DFT results

Task: estimate the r2SCAN shifted to the HSE06 gap result for CsAu2F7 (C2/c).
Answer: refractive index n (λ → ∞) 1.63, electronic dielectric constant 2.65, 589 nm refractive index 1.65, long-wavelength refractive-index anisotropy 0.182, 589 nm birefringence 0.200 and Abbe value 34